According to r2SCAN meta-GGA, the Mo–H complex (Mo_W–Hᵢ) in 2H-tungsten disulfide (2H phase, at the experimental lattice parameters, q = -1) has a mean Bader charge on 2 S atoms at 4.1 Å from the defect centre of -0.68 e, a net Bader charge of one sulfur atom located 4.2 Å from the centre of the defect of -0.70 e, a net Bader charge of one tungsten atom located 4.7 Å from the centre of the defect of 1.34 e and a net Bader charge of one sulfur atom located 5.1 Å from the centre of the defect of -0.68 e.

At the LAK on r2SCAN geometries level, an O atom (bonded to 3 In and 1 Zn at 2.05 to 2.25 Å) in amorphous In-Ga-Zn oxide (In:Ga:Zn = 4:1:1) (defect-free, quenched sample 6) (remark: such values missed their lab check; a learned potential made the glass) shows a ¹⁷O quadrupole coupling constant (C_Q) of 2.88 MHz.

At the harmonic transition-state theory on RPBE//rev-vdW-DF2 level, the reaction Ru(cod)(CO)3* → Ru(cyclo[CCH2CH2CHCHCH2CH2CH])(CO)3* + H* on Ru(0001) precovered with 1.3 cod per nm² (1.59 nm² cell, cod: 1,5-cyclooctadiene) (remark: an adsorbed state may be short-lived; only an estimate, as no saddle converged; may be too fast, as any rise to the separated fragments isn't counted) shows a lg(k_fwd/s⁻¹) at 200 °C of 5.3, a lg(k_fwd/s⁻¹) at 300 °C of 6.6 and a lg(k_fwd/s⁻¹) at 400 °C of 7.6.

At the PBEsol on r2SCAN geometries level, a Ge atom occupying a Si lattice site (GeSi) in tetragonal WSi₂ (tungsten disilicide) (space group I4/mmm, No. 139) (remark: not checked against measurements; may not be converged with the cell's size) shows a heat of solution of germanium (references: bulk Ge and bulk Si) of 0.76 eV.